When Pt6Ag2Zn [Fmmm] (+2.4% biaxial strain in the (001) plane) is calculated with PET-OMAD-S (machine-learned potential), the V/N is 15.3 Å³/atom.
We ran PBEsol on trigonal In5AlP4As2 [P3m1, no. 156] ((11-20) biaxial strain, ε = +2%) and found that its V/N is 26.1 Å³/atom.
We ran PBEsol on triclinic PbCd2ZnSe4 [P1, no. 1] (Cm ordering, 46% unlike pairs) and found that its V/N is 28.2 Å³/atom.
When monoclinic TaNb3Co4P4 [Pm, no. 6] (at 3 GPa) is calculated with SevenNet-0 (machine-learned potential), the V/N is 12.7 Å³/atom.